First-principles data

With DFT-PBEsol, we obtain for the (001) facet of RbBS3 [P2_1/c] (8.4 Å film) an EA of 2.56 eV.
With MVS, we obtain for Cr substituting for Ti (3-fold site) in TiO [P-62m] (1 in 18) (remark: doubtful: differences from other cells or methods may come from unequal k-meshes, smearings or other settings) a largest local spin magnetic moment μ_spin of 3.075 μB.